DFT results

PBEsol on HSE06 geometries run on cubic yttrium oxide (space group No. 206), calcium dopant on an yttrium site complexed with a missing oxygen atom (Ca_{Y}–v_{O}), charge 0, spin 1/2, on the Y site with 6 O at a mean 2.28 Å, about C1 symmetry, nucleus: Y with 5 O at 2.22 to 2.30 Å, with the most spin (remark: the isotropic part lacks core polarization) finished: isotropic HFCC of ⁸⁹Y = -70.3 MHz, Y-89 axial HFCC b (A∥ = a_iso + 2b) = -6.14 MHz
HISS run on silicon, substitutional carbon atom complexed with chlorine at an interstitial site (C_{Si}–Cl_{i}), μ_tot(q = +1) = 0 μB, μ_tot(q = 0) = 1 μB (remark: from an extrapolated curve; such barriers missed their lab check, and real ones can be far lower) finished: classical barrier for electron capture at charge state +1 (configuration-coordinate diagram) = 0.01 eV, Marcus activation energy for electron capture by the defect in charge state +1 = 0.00 eV, Marcus barrier for hole capture in charge state 0 = 1.12 eV